DFT results

Q: What does r²SCAN give for a C substitutional on Si next to K at an interstitial site in alpha-quartz silicon(IV) oxide [P3₂21, trigonal] (charge 0, C1 symmetry, local vibrational mode: the highest of 3, mainly a stretch of O-C)?
A: The fraction of the mode's kinetic energy on one O atom 1.32 Å from the defect C atom is 0.44, the mode kinetic energy fraction on the defect C is 0.42 and the vibration angle of the defect's C atom with respect to the c-axis is 79 degrees.

Q: What does scalar-relativistic ωB97M-V give for an isolated pair of neutral Si and Ti atoms (lowest electronic state found, relative to the separate atoms) (remark: not checked against measurements)?
A: The two-body interaction energy at 0.45 Å separation is 923.4 eV, the two-body interaction energy at 0.5 Å separation is 685.8 eV, the two-body interaction energy at 0.6 Å separation is 409.4 eV, the two-body interaction energy at 0.7 Å separation is 265.6 eV, the two-body interaction energy at 0.8 Å separation is 176.5 eV and the two-body interaction energy at 0.9 Å separation is 113.2 eV.